DFT results

[r2SCAN] Hf3C2N (space group C2/m): atomic volume = 12.2 A^3/atom